First-principles data

r2SCAN meta-GGA predicts that Au2Pb (space group Fd-3m, cubic) has an absorption of a small sphere in water (400 to 700 nm) of 15 μm²/μm³ and an absorption of a small sphere in water (700 to 1350 nm) of 3.7 μm²/μm³.

r²SCAN+U gives Sr3CrTa2O9 (space group P-3m1, trigonal) an absorption of a small sphere in water (400 to 700 nm) of 1.3 μm²/μm³ and an absorption of a small sphere in water (700 to 1350 nm) of 21 μm²/μm³.

r2SCAN meta-GGA gives V2Ga3Al4 (space group C2/m, monoclinic) an absorption of a small sphere in water (400 to 700 nm) of 7.6 μm²/μm³ and an absorption of a small sphere in water (700 to 1350 nm) of 2.4 μm²/μm³.

r2SCAN meta-GGA predicts that Ca3Cu4Ga2 (space group C2/m) has an absorption of a small sphere in water (400 to 700 nm) of 32 μm²/μm³ and an absorption of a small sphere in water (700 to 1350 nm) of 4.8 μm²/μm³.